DFT results

Task: estimate the r2SCAN+rVV10 with HSE06 band edges result for a film of tetragonal AuI (001) on hexagonal AgAlO2 (10-10).
Answer: valence-band offset (AuI minus AgAlO2) 1.21 eV and conduction-band offset (AuI minus AgAlO2) 0.435 eV

Q: What does r2SCAN+rVV10 with HSE06 band edges give for Fm-3m ThO2(111) on P-3m1 Ac2O3(0001)?
A: The valence-band offset (ThO2 minus Ac2O3) is 0.0529 eV and the conduction-band offset (ThO2 minus Ac2O3) is 1.20 eV.

Task: estimate the r2SCAN+rVV10 with HSE06 band edges result for F-43m ZnS(110) on I-42d CuAlS2(110), fit 3.
Answer: valence-band offset (ZnS minus CuAlS2) -0.724 eV and conduction-band offset (ZnS minus CuAlS2) -0.456 eV

Task: estimate the r2SCAN+rVV10 with HSE06 band edges result for a film of tetragonal LaOBr (001) on hexagonal CuI (10-10).
Answer: valence-band offset (LaOBr minus CuI) -1.82 eV and conduction-band offset (LaOBr minus CuI) 0.607 eV

Task: estimate the r2SCAN+rVV10 with HSE06 band edges result for a film of monoclinic Ga2O3 (100) on cubic GaAs (110).
Answer: valence-band offset (Ga2O3 minus GaAs) -2.53 eV and conduction-band offset (Ga2O3 minus GaAs) 0.333 eV
When the interface of GaAs with Ga2O3 is measured, the valence band offset is 2.6 eV (GaAs's edge is the higher, MBE film, internal photoemission) and the conduction band offset is 0.8 eV (Ga2O3's edge is the higher, film, oxide grown by MBE, internal photoemission).

Q: What does r2SCAN+rVV10 with HSE06 band edges give for a film of cubic NaBr (100) on cubic PbSe (100)?
A: The valence-band offset (NaBr minus PbSe) is -2.79 eV and the conduction-band offset (NaBr minus PbSe) is 2.24 eV.

Q: What does r2SCAN+rVV10 with HSE06 band edges give for a film of cubic AgCl (100) on orthorhombic CaSnO3 (010)?
A: The valence-band offset (AgCl minus CaSnO3) is 1.16 eV and the conduction-band offset (AgCl minus CaSnO3) is -0.691 eV.

Q: What does r2SCAN+rVV10 with HSE06 band edges give for P21/m ZrS3(001) on P-4m2 AlInP2(100) [zincblende (110)]?
A: The valence-band offset (ZrS3 minus AlInP2) is -0.513 eV and the conduction-band offset (ZrS3 minus AlInP2) is -0.734 eV.

Task: estimate the r2SCAN+rVV10 with HSE06 band edges result for a film of trigonal HfS2 (0001) on rhombohedral B6As (0001).
Answer: valence-band offset (HfS2 minus B6As) 1.55 eV and conduction-band offset (HfS2 minus B6As) 0.00964 eV

Q: What does r2SCAN+rVV10 with HSE06 band edges give for Fm-3m MgO(100) on F-43m ZnSe(110)?
A: The valence-band offset (MgO minus ZnSe) is -0.100 eV and the conduction-band offset (MgO minus ZnSe) is 4.25 eV.

Task: estimate the r2SCAN+rVV10 with HSE06 band edges result for a film of tetragonal ZnGa2Se4 (100) on cubic SrTiO3 (100).
Answer: valence-band offset (ZnGa2Se4 minus SrTiO3) -1.49 eV and conduction-band offset (ZnGa2Se4 minus SrTiO3) -2.40 eV

Q: What does r2SCAN+rVV10 with HSE06 band edges give for a film of tetragonal CuAlSe2 (110) on orthorhombic YF3 (010)?
A: The valence-band offset (CuAlSe2 minus YF3) is 5.63 eV and the conduction-band offset (CuAlSe2 minus YF3) is -2.37 eV.